Simulation summary

Q: What does PBEsol give for the (100) face of magnesium manganese germanide MgMnGe (space group P4/nmm) (slab thickness = 7.7 Å)?
A: The magnetic moment is 0.75 μB/atom.

Task: estimate the r2SCAN result for the (001) surface of Ca2FeN2 (space group C2/m) (5.6 Å film) (remark: not the ground state).
Answer: magnetic moment 0.60 μB/atom

Task: estimate the PBEsol result for the (100) face of lanthanum palladium manganese germanide LaPdMnGe$_2$ (space group I-4m2) (slab thickness = 8.5 Å).
Answer: magnetic moment 0.64 μB/atom

Q: What does r2SCAN give for the (100) face of Pt-Ni compound Pt$_2$Ni (space group I4/mmm) (slab thickness = 5.4 Å)?
A: The magnetic moment is 0.54 μB/atom.

Task: estimate the LDA result for FeRuZn6 (space group Cmcm) (remark: not the ground state).
Answer: magnetic moment 0.23 μB/atom

Task: estimate the r2SCAN+D3(BJ)-ATM result for VHf$_3$S$_2$Se$_6$ (space group Cm).
Answer: magnetic moment 0.09 μB/atom

Q: What does HSEsol give for Fe6CoPt2Ni (space group P4mm)?
A: The magnetic moment is 2.23 μB/atom.

Q: What does PBEsol give for the (110) face of Co-Ni-Cu compound Co$_2$NiCu$_2$ (space group I4mm) (slab thickness = 5.2 Å)?
A: The magnetic moment is 0.85 μB/atom.

Task: estimate the rVV10 result for an isolated sheet of NiPSe$_3$ (space group C2/m) (number of layers: 2) (remark: not the ground state).
Answer: magnetic moment 0.36 μB/atom

Q: What does HISS give for the (110) face of Fe-Co-Pd-Ni compound Fe$_5$Co$_3$PdNi (space group P4mm) (slab thickness = 5.7 Å)?
A: The magnetic moment is 2.20 μB/atom.

Task: estimate the HSE06 result for the samarium palladium phosphide SmPdP (space group P6$_3$/mmc).
Answer: magnetic moment 1.71 μB/atom

Task: estimate the r2SCAN result for the (100) face of EuHBr (space group P4/nmm) (slab thickness = 10.1 Å).
Answer: magnetic moment 2.33 μB/atom